First-principles data

Formula  Space group  System  measured  Method  Result
Te  P3121  +0.5% uniaxial strain parallel to [0001]  -  hybrid DFT (HSE06)  lowest Γ-point phonon frequency excluding acoustic modes (imaginary reported as negative) 83.06 cm^-1
Y2C electride  R-3m  +0.8% biaxial strain in the (0001) plane  -  DFT-PBEsol  lowest Γ-point phonon frequency excluding acoustic modes (imaginary reported as negative) 132.9 cm^-1
SrN6  Fddd  external pressure of 5 GPa  -  DFT (r2SCAN)  lowest Γ-point phonon frequency excluding acoustic modes (imaginary reported as negative) -51.14 cm^-1
NaTlS  P4/nmm  -  -  rev-vdW-DF2  lowest Γ-point phonon frequency excluding acoustic modes (imaginary reported as negative) 43.15 cm^-1
SrFeF6  R-3  -  -  CHGNet 0.3.0 (machine-learned potential)  lowest Γ-point phonon frequency excluding acoustic modes (imaginary reported as negative) 65.35 cm^-1
SrCa4CdSe6  C2/m  -  -  DFT (r2SCAN)  lowest Γ-point phonon frequency excluding acoustic modes (imaginary reported as negative) 54.23 cm^-1; average electronic part of the relative permittivity 5.505; n_avg (long-wavelength limit, mean over directions) 2.346
NiAs-type SnCu  -  +1% biaxial strain parallel to (0001)  -  DFT-PBEsol  lowest Γ-point phonon frequency excluding acoustic modes (imaginary reported as negative) 111.3 cm^-1
B8 MgTe  -  -  -  AM05  lowest Γ-point phonon frequency excluding acoustic modes (imaginary reported as negative) 93.58 cm^-1; average electronic part of the relative permittivity 9.030; n_avg (long-wavelength limit, mean over directions) 3.005; birefringence (ne − no) 0.026
4H-ZnS  -  +0.8% uniaxial strain parallel to [0001]  unstrained ZnS (sphalerite, F-43m): thermal conductivity = 26.6 W/(m K) (single crystal, 273 K); unstrained ZnS (wurtzite, P63mc): thermal conductivity = 27 W/(m K) (in the basal plane); unstrained ZnS (zincblende, F-43m): thermal conductivity = 26.4 W/(m K) (273 K, natural mineral)  DFT-PBEsol  lowest Γ-point phonon frequency excluding acoustic modes (imaginary reported as negative) 49.08 cm^-1; mean phonon thermal conductivity κph at a temperature of 300 K 34.22 W/mK; κL perpendicular to c at room temperature 34.56 W/mK; κL along the c axis at room temperature 33.53 W/mK; Tr(κL)/3 at room temperature with zero isotopic mass variance 38.39 W/mK
PbCdSn2Te4  P2/m  -2.4% uniaxial strain along [001], other dimensions held  -  DFT-PBEsol  lowest Γ-point phonon frequency excluding acoustic modes (imaginary reported as negative) 23.57 cm^-1
Ti2Ag  I4/mmm  +2% strain along [100], no Poisson relaxation  -  DFT (LDA)  lowest Γ-point phonon frequency excluding acoustic modes (imaginary reported as negative) 128.2 cm^-1
LaNi4Sn  Cmmm  -  -  PET-OMat-S (machine-learned potential)  lowest Γ-point phonon frequency excluding acoustic modes (imaginary reported as negative) 88.86 cm^-1